Simulation summary

Al2TaNbO8 in #71 | MACE-MPA-0+D3(BJ) (machine-learned potential) (remark: doubtful: the cell and its end members may not have kept one structure) | excess enthalpy over a mechanical mixture of Cmmm AlNbO4 and Cmmm AlTaO4: -0.625 meV atom⁻¹